Calculated properties

When the potassium lead cerium selenide K3Pb2CeSe6 (space group C2/m, monoclinic) is calculated with r2SCAN+rVV10, the Re ε_r at 633 nm wavelength is 4.8 and the imaginary relative permittivity (2nk) at 633 nm is 4.7. We ran r2SCAN on Pd2AsSe (space group P21/c) and found that its formation energy per atom is -0.3 eV per atom. When SrBiMn2O6 (space group I4mm) is calculated with r2SCAN+U, the atomic volume is 12 Å^3/atom. When the scandium oxide ScO (space group R-3m, rhombohedral) is calculated with r2SCAN, the Re ε_r at 633 nm wavelength is -2.5 and the imaginary relative permittivity (2nk) at 633 nm is 9.7.